Compound, Symmetry, System, Theory, Remark, Result
scandium orthoniobate (ScNbO4), #88, -, r2SCAN, -, cell volume per atom 11 Å³/atom
CdAgGaSe2S, #1, -, HSE06, -, "ρ 5.249 g/cm3; average nearest-neighbor distance ⟨d_NN⟩ 2.412 Å; unit cell dimension a 7.162 Å; unit-cell parameter b 7.170 Å; c 7.284 Å; ⟨d_NN⟩ (Cd site, 4-fold coordination) 2.611 Å"
chalcopyrite zinc silicon diphosphide, -, pressure: 10 GPa, r2SCAN, -, ΔV/V_0 -8.433 %
MoNi5, Cmmm, -, SevenNet-0 (machine-learned potential), -, formation energy -0.1 eV/atom
La2AgCu, #225, -, PBEsol, -, bulk elastic modulus 59 GPa
In2AlGaAs2Sb2, #6, (001)-plane biaxial strain: -1.5%, r2SCAN, -, cell volume per atom 28 Å³/atom
scheelite-type BaWO4, I41/a, -2% biaxial strain in the (001) plane, optB88-vdW, -, cell volume per atom 16 Å³/atom
Cu2CdGeSeTe3, #8, (001)-plane biaxial strain: +1.5%, r2SCAN, -, unit cell dimension a 8.722 Å; unit-cell parameter b 8.742 Å; c 7.194 Å; ρ 5.843 g/cm3; average nearest-neighbor distance ⟨d_NN⟩ 2.526 Å; smallest first-neighbour distance of tellurium 2.573 Å
CsLiTeBrCl5, #1, -, HSE06, doubtful: it includes the strain energy of another functional's geometry, mixing energy relative to CsLiTeCl6 and CsLiTeBr6 in the P312 structure -0.569 meV atom⁻¹
K4ZnSb2, #166, (10-10)-plane biaxial strain: +1%, r2SCAN, -, unit cell dimension a 5.993 Å; c 29.11 Å; ρ 2.541 g/cm3; average nearest-neighbor distance ⟨d_NN⟩ 3.123 Å; smallest first-neighbour distance of zinc 2.479 Å; distance from Zn to its farthest first-shell neighbor 2.479 Å
Hf2Pd3Ag, #99, uniaxial strain ε = +1% along [001], PET-OMat-S (machine-learned potential), -, cell volume per atom 18 Å³/atom
MgAg2Cu, #139, "+2.4% (110) biaxial strain, out-of-plane dimension fixed", vdW-DF3-opt1, -, computed band gap 0.0 eV
MgPtCuSn, #216, -, optPBE-vdW, -, average DOS within approximately ±0.2 eV of the Fermi level 0.283 states/eV per atom; average electron speed at the Fermi level 9.767 10⁵ m/s; single-crystal elastic constant C11 99.17 GPa; single-crystal elastic constant C12 100.6 GPa; single-crystal elastic constant C44 47.76 GPa
K2AgSb, Cmcm, -1.5% uniaxial strain along [100], vdW-DF3-opt1, -, computed band gap 1.1 eV
Ag3CuCl4, #121, (100)-plane biaxial strain: +2.4%, r2SCAN+rVV10, -, computed direct band gap 0.710 eV
HfCoGa5, #123, -, HSE06, -, computed band gap 0.0 eV